Computed values

compound & system & functional & remark & result \\
\hline
amorphous In-Ga-Zn oxide (In:Ga:Zn = 1:4:1) & Ga atom (bonded to 4 O; to 5 O without the defect; 3.70 Å from the defect) at an O vacancy holding one H (charge -1; as H on metal; the missing O was bonded to 3 Ga; nearest metals Ga at 1.5 Å, Ga at 2.1 Å, Ga at 2.4 Å, Ga at 3.7 Å and Ga at 3.8 Å) & DFT-r2SCAN & such values missed their lab check; a learned potential made the glass; metals trap two of the electrons, and in HSE06 such forms are almost never as stable as charge +1; the sign means little, as η is near 1 & ⁷¹Ga NMR quadrupolar coupling parameter C_Q 18.6 MHz; EFG tensor asymmetry 0.98 \\
non-crystalline Ga-Zn oxide of metal composition Ga:Zn = 1:2 & Ga atom (bonded to 4 O; 3.65 Å from the defect) at interstitial H (charge +1; as a hydroxyl; nearest metals Zn at 2.3 Å, Zn at 2.4 Å, Ga at 2.5 Å, Zn at 2.5 Å and Zn at 2.5 Å) & LAK on r²SCAN geometries & such values missed their lab check; a learned potential made the glass & ⁷¹Ga NMR quadrupolar coupling parameter C_Q -20.3 MHz \\
non-crystalline Ga-Zn oxide of metal composition Ga:Zn = 2:1 & Ga atom (bonded to 4 O at 1.82 to 1.99 Å), defect-free, quenched sample 4 & r²SCAN with semicore states & such values missed their lab check; a learned potential made the glass & ⁷¹Ga NMR quadrupolar coupling parameter C_Q 27.8 MHz \\
non-crystalline Ga-Zn oxide of metal composition Ga:Zn = 5:1 & Ga atom (bonded to 5 O; to 4 O without the defect; 3.61 Å from the defect) at interstitial H (charge +1; as a hydroxyl; nearest metals Ga at 2.3 Å, Ga at 2.4 Å, Ga at 2.7 Å, Ga at 2.9 Å and Ga at 3.1 Å) & HSE06 on r²SCAN geometries & such values missed their lab check; a learned potential made the glass & ⁷¹Ga NMR quadrupolar coupling parameter C_Q -17.7 MHz \\
non-crystalline In-Ga oxide of metal composition In:Ga = 1:2 & Ga atom (bonded to 4 O at 1.85 to 1.88 Å), defect-free, quenched sample 5 & r²SCAN with semicore states & such values missed their lab check; a learned potential made the glass & ⁷¹Ga NMR quadrupolar coupling parameter C_Q -13.2 MHz \\
amorphous-phase Ga2O3 & Ga atom (bonded to 4 O at 1.79 to 1.91 Å), defect-free, quenched sample 8 & LAK on r²SCAN geometries & such values missed their lab check; a learned potential made the glass & ⁷¹Ga NMR quadrupolar coupling parameter C_Q 20.2 MHz \\
amorphous In-Ga oxide (In:Ga = 1:5) & Ga atom (bonded to 5 O; 2.74 Å from the defect) at interstitial H (charge +1; as a hydroxyl; nearest metals Ga at 2.3 Å, Ga at 2.5 Å, Ga at 2.7 Å, In at 2.9 Å and In at 3.1 Å) & LAK on r²SCAN geometries & such values missed their lab check; a learned potential made the glass & ⁷¹Ga NMR quadrupolar coupling parameter C_Q 12.5 MHz \\
non-crystalline In-Ga oxide of metal composition In:Ga = 1:1 & Ga atom (bonded to 4 O; 2.82 Å from the defect) at an O vacancy holding one H (charge +1; as H on metal; the missing O was bonded to 1 In and 2 Ga; nearest metals Ga at 1.9 Å, In at 2.3 Å, Ga at 2.8 Å, In at 3.5 Å and In at 3.6 Å) & DFT-r2SCAN & such values missed their lab check; a learned potential made the glass & ⁷¹Ga NMR quadrupolar coupling parameter C_Q 23.0 MHz; EFG tensor asymmetry 0.88 \\
non-crystalline Ga-Zn oxide of metal composition Ga:Zn = 1:1 & Ga atom (bonded to 4 O; to 5 O without the defect; 3.49 Å from the defect) at interstitial H (charge -1; as H on metal; nearest metals Zn at 1.6 Å, Zn at 1.7 Å, Ga at 3.2 Å, Ga at 3.2 Å and Ga at 3.5 Å) & DFT-r2SCAN & such values missed their lab check; a learned potential made the glass; usually not the lowest form at this charge; includes a lasting rearrangement of the glass & ⁷¹Ga NMR quadrupolar coupling parameter C_Q 11.8 MHz; EFG tensor asymmetry 0.58 \\
non-crystalline In-Ga oxide of metal composition In:Ga = 2:1 & Ga atom (bonded to 5 O; 3.84 Å from the defect) at an O vacancy (charge +2; the missing O was bonded to 2 In and 2 Ga; nearest metals In at 1.8 Å, Ga at 2.1 Å, In at 2.2 Å, Ga at 2.6 Å and Ga at 3.4 Å) & HSE06 on r²SCAN geometries & such values missed their lab check; a learned potential made the glass; includes a lasting rearrangement of the glass & ⁷¹Ga NMR quadrupolar coupling parameter C_Q -16.9 MHz \\
InGaZnO4 in a low-density amorphous state at 5.24 g/cm³ & Ga atom (neighbours O at 1.80, 1.84, 1.85 and 1.91 Å; nearest metal In at 3.11 Å; 3.76 Å from the defect) at interstitial H (charge +1; as a hydroxyl; nearest metals Ga at 2.4 Å, Ga at 2.6 Å, In at 2.8 Å, In at 3.1 Å and Zn at 3.3 Å) & DFT-r2SCAN & such values missed their lab check; a learned potential made the glass; includes a lasting rearrangement of the glass & ⁷¹Ga NMR quadrupolar coupling parameter C_Q -14.6 MHz; EFG tensor asymmetry 0.78 \\
amorphous InGaZnO_x (In/Ga/Zn molar ratio 1/1/2) & Ga atom (bonded to 4 O; 3.80 Å from the defect) at an O vacancy holding one H (charge -1; as H on metal; the missing O was bonded to 2 Ga and 1 Zn; nearest metals Ga at 1.5 Å, Ga at 1.7 Å, Zn at 2.1 Å, Zn at 3.2 Å and Zn at 3.4 Å) & LAK on r²SCAN geometries & such values missed their lab check; a learned potential made the glass; metals trap two of the electrons, and in HSE06 such forms are almost never as stable as charge +1 & ⁷¹Ga NMR quadrupolar coupling parameter C_Q -8.6 MHz \\
amorphous InGaZnO_x (In/Ga/Zn molar ratio 1/3/2) & Ga atom (bonded to 4 O; 2.44 Å from the defect) at interstitial H (charge +1; as a hydroxyl; nearest metals Ga at 2.4 Å, In at 2.6 Å, Ga at 2.7 Å, Zn at 2.9 Å and Ga at 3.2 Å) & DFT-r2SCAN & such values missed their lab check; a learned potential made the glass & ⁷¹Ga NMR quadrupolar coupling parameter C_Q -17.6 MHz; EFG tensor asymmetry 0.67 \\
amorphous InGaZnO_x (In/Ga/Zn molar ratio 1/2/1) & Ga atom (bonded to 4 O; 3.15 Å from the defect) at interstitial H (charge -1; as H on metal; nearest metals Zn at 1.6 Å, Ga at 1.9 Å, Ga at 3.0 Å, Ga at 3.1 Å and Ga at 3.2 Å) & HSE06 on r²SCAN geometries & such values missed their lab check; a learned potential made the glass; usually not the lowest form at this charge & ⁷¹Ga NMR quadrupolar coupling parameter C_Q 23.5 MHz \\
amorphous InGaZnO_x (In/Ga/Zn molar ratio 1/1/4) & Ga atom (bonded to 4 O at 1.84 to 1.87 Å), defect-free, quenched sample 5 & LAK on r²SCAN geometries & such values missed their lab check; a learned potential made the glass; the sign means little, as η is near 1 & ⁷¹Ga NMR quadrupolar coupling parameter C_Q 4.6 MHz \\
amorphous In-Ga oxide (In:Ga = 3:1) & Ga atom (bonded to 4 O; 3.47 Å from the defect) at interstitial H (charge +1; as a hydroxyl; nearest metals In at 2.5 Å, In at 2.7 Å, In at 2.9 Å, In at 3.2 Å and In at 3.3 Å) & LAK on r²SCAN geometries & such values missed their lab check; a learned potential made the glass & ⁷¹Ga NMR quadrupolar coupling parameter C_Q -9.8 MHz \\
amorphous In-Ga-Zn oxide (In:Ga:Zn = 1:3:6) & Ga atom (bonded to 4 O; to 5 O without the defect; 2.38 Å from the defect) at an O vacancy holding one H (charge +1; as H on metal; the missing O was bonded to 1 In, 1 Ga and 2 Zn; nearest metals Zn at 1.9 Å, Zn at 2.0 Å, Ga at 2.4 Å, In at 2.4 Å and Zn at 2.9 Å) & LAK on r²SCAN geometries & such values missed their lab check; a learned potential made the glass & ⁷¹Ga NMR quadrupolar coupling parameter C_Q 29.6 MHz \\
amorphous InGaZnO_x (In/Ga/Zn molar ratio 2/3/1) & Ga atom (neighbours O at 1.80, 1.88 and 1.92 Å; H at 1.63 Å; nearest metal In at 2.97 Å; 1.63 Å from the defect) at interstitial H (charge -1; as H on metal; nearest metals Ga at 1.6 Å, In at 2.0 Å, Zn at 3.0 Å, Ga at 3.1 Å and In at 3.5 Å) & LAK on r²SCAN geometries & such values missed their lab check; a learned potential made the glass; usually not the lowest form at this charge; includes a lasting rearrangement of the glass & ⁷¹Ga NMR quadrupolar coupling parameter C_Q 23.9 MHz; EFG tensor asymmetry 0.74 \\
amorphous In-Ga-Zn oxide (In:Ga:Zn = 3:2:1) & Ga atom (bonded to 4 O; 3.15 Å from the defect) at interstitial H (charge -1; as H on metal; nearest metals Zn at 1.7 Å, Zn at 1.8 Å, Ga at 3.1 Å, Zn at 3.1 Å and Ga at 3.2 Å) & DFT-r2SCAN & such values missed their lab check; a learned potential made the glass; usually not the lowest form at this charge & ⁷¹Ga NMR quadrupolar coupling parameter C_Q 10.5 MHz; EFG tensor asymmetry 0.71 \\